Formula & Symmetry & Method & Remark & E$_{mix}$ (ref. Bi$_4$Se$_5$Te and Bi$_4$S$_5$Te, both C2/m) [meV atom⁻¹] \\
\hline
Bi$_4$SeS$_4$Te & Cm, no. 8 & revTPSS & doubtful: it includes the strain energy of another functional's geometry & 2.166 \\